compound & symmetry & theory & remark & excess enthalpy over a mechanical mixture of Cmcm Zr4SiC2 and Cmcm Hf4SiC2 [meV atom⁻¹] \\
\hline
C2HfSiZr3 & Cmcm, orthorhombic & DFT (LDA) & doubtful: it includes the strain energy of another functional's geometry & 5.655 \\
C2Hf2SiZr2 & Cmcm, orthorhombic & DFT (LDA) & doubtful: it includes the strain energy of another functional's geometry & 23.46 \\